DFT (PBE) run on (100)-oriented YNbO4 surface (P21), 10.4 Å thick film finished: CBM depth below vacuum = 3.9 eV
rev-vdW-DF2 run on (100)-oriented alpha-TiO surface (C2/m), 5.3 Å thick film (remark: doubtful: it includes the strain energy of another functional's geometry) finished: surface energy per unit area = 2.6 J m⁻²
DFT (PBEsol) run on K2AlInTe4 (I-42m) finished: average electron effective mass = 0.31 m_e
HSE06@PBE run on KLiTa2O6 (R3) finished: calculated width of the largest electronic gap close to EF = 4.686 eV, calculated highest occupied to lowest unoccupied eigenvalue gap = 4.686 eV
HSEsol run on (010)-oriented YScN2 surface (C2/m), 5.0 Å thick film (remark: doubtful: the step to a band edge, which was taken from another method's bands, may not hold here) finished: IP = 3.4 eV
PET-MAD-S 1.6+D3(BJ) (machine-learned potential) run on In4Ga2P3As3 (P3m1) finished: heat of formation = -0.4 eV/atom
r2SCAN meta-GGA run on Ti2GeSi3 (P2) finished: unit-cell edge length a = 4.837 Å, b = 8.330 Å, cell length c = 4.927 Å
HSE06@PBE run on beta-Si3N4 (P63/m), (0001) surface, 4.4 Å film finished: IP = 6.7 eV
r2SCAN meta-GGA run on (001)-oriented Ru surface (Fm-3m), 5.6 Å thick film (remark: doubtful: it includes the strain energy of another functional's geometry) finished: surface energy per unit area = 3.3 J m⁻²
DFT (PBE) run on AlB3N3P (Cm), (010) surface, 7.0 Å film finished: CBM depth below vacuum = 4.1 eV
DFT (PBE) run on LaAgHf2O6 (Pmn21), neutral Hf vacancy defect (VHf), 40-atom supercell, referenced to the pure elements (remark: doubtful) finished: energy of formation = 12.3 eV
DFT-LDA run on C16 Zr2Fe (remark: doubtful: it includes the strain energy of another functional's geometry) finished: heat of formation = -0.2 eV/atom